Simulation summary

r²SCAN+rVV10 predicts that the reaction N-Zr(NH2)(NMe2)2* + NH3 → N-Zr(NH2)2(NMe2)* + HNMe2 (co-reactant's ligand exchange; following N-H* + Zr(NMe2)4 → N-Zr(NMe2)3* + HNMe2 and then N-Zr(NMe2)3* + NH3 → N-Zr(NH2)(NMe2)2* + HNMe2; the grafted Zr is bonded to one NH and one NH2 of the surface) on β-Si3N4(0001) surface with 6.0 NH2/nm² and 6.0 NH/nm² (calculated in a cell of 1.50 square nanometers) has a saddle-point distance R(H···N) of the bond formed in the reaction of 1.31 Å, a saddle-point distance R(Zr···N) of the bond formed in the reaction of 2.33 Å, a TS bond length of the scissile N-H bond of 1.29 Å, a TS bond length of the scissile Zr-N bond of 2.27 Å and a lower bound on the magnitude of the unstable-mode frequency at the transition state of 1163 cm⁻¹.

r²SCAN+rVV10 gives the reaction O-H* + SiH3(NiPr2) → O-SiH3* + HNiPr2 (first ligand exchange) on hydroxylated α-Al2O3(0001), with 5.1 terminal OH and 5.1 bridging OH per nm² (1.37 nm² cell) a TS distance between the H and N atoms that become bonded of 1.32 Å, a TS distance between the Si and O atoms that become bonded of 2.04 Å, a d(O–H) at the TS (bond cleaved) of 1.17 Å, a d(Si–N) at the TS (bond cleaved) of 1.84 Å and a ν_i(TS), lower bound of 1001 cm⁻¹.